Simulation summary

## NbTa2CN2(010) surface (Amm2, #38), 13.7 Å thin film
DFT-PBEsol results
calculated E_gap: 0.0 eV

## MgZnF4 (Cmmm), (100) surface, 13.4 Å film
HSE06@PBE results
calculated E_gap: 6.6 eV

## Ga2InAl3As6 (P1, #1)
DFT-r2SCAN results
calculated E_gap: 1.2 eV

## NbWSi4, (001)-cut slab, thickness ≈ 12 Å, Al substituted for the outermost Si
WC results
calculated E_gap: 0.0 eV